First-principles data

Ba2Cu3Ag (space group Imm2), (110) surface / r2SCAN / specific surface energy 0.6 J/m²
IrPt7Si2 (space group Pmm2), (101) surface / r2SCAN / specific surface energy 1.8 J/m²
Na2In2SiSe6(2 0 1) surface (space group Cc) / r²SCAN+rVV10 (remark: perhaps lowered by a distortion) / specific surface energy 0.4 J/m²
Ni4Zn2AlGe (space group P4/mmm), (312) surface, no spin / PBEsol / specific surface energy 1.8 J/m²
TlPO2F2 (thallium(I) difluorophosphate) (space group Cmcm), (1 3 0) facet / r²SCAN+rVV10 (remark: perhaps lowered by a distortion) / specific surface energy 0.3 J/m²
BaBe3O4(0001) surface (space group P-62c) / r2SCAN / specific surface energy 0.8 J/m²
OsInGa2(0 0 1) surface (space group P-42_1m) / r²SCAN+rVV10 (remark: may be polar) / specific surface energy 1.6 J/m²
ZnSiSb2(1 0 1) surface (space group I-42d) / r2SCAN / specific surface energy 0.6 J/m²
Ca3Sn2O7(0 1 1) surface (space group Pnma) / r2SCAN / specific surface energy 1.3 J/m²
GdBi17Te17Se18S(2 0 -3) surface (space group Cm) / r²SCAN+rVV10 / specific surface energy 0.2 J/m²
SrPdSi(2 0 1) surface (space group P2_13) / r2SCAN / specific surface energy 1.1 J/m²
Re3Pt4(0001) surface (space group P6_3/m) / r2SCAN / specific surface energy 2.3 J/m²
tetragonal zirconium(II) hydride(1 1 2) surface / r2SCAN / specific surface energy 1.6 J/m²
VCrP(0 1 2) surface (space group Pnma) / r²SCAN+rVV10 (remark: perhaps lowered by a distortion) / specific surface energy 2.2 J/m²
NiCu2Au5(0 0 1) surface (space group P4/mmm), no spin / r2SCAN / specific surface energy 1.2 J/m²
Zr15WN16(0 0 1) surface (space group Cmmm) / r2SCAN / specific surface energy 1.5 J/m²
RaCu2ThS4 (space group C2/m), (10-1) surface / r2SCAN / specific surface energy 0.4 J/m²
Be5Sb2Te4(2 1 0) surface (space group Pnma) / r²SCAN+rVV10 / specific surface energy 0.7 J/m²
Ca2NiSi3(0 1 2) surface (space group Fddd), no spin / r2SCAN / specific surface energy 1.2 J/m²
Re3TcGa2Al2Si4(1 0 3) surface (space group P4mm) / r2SCAN (remark: may be polar) / specific surface energy 2.5 J/m²
Ca2MgTe3(1 0 -1) surface (space group C2/m) / r²SCAN+rVV10 / specific surface energy 0.4 J/m²
GeVO4 (space group Cmcm), (112) surface / r2SCAN / specific surface energy 0.7 J/m²
YSb3Si4As16Te12(0 0 1) surface (space group P1) / r2SCAN / specific surface energy 0.0 J/m²
4H-aluminium nitride(10-10) surface (space group P6_3mc) / r2SCAN / specific surface energy 2.8 J/m²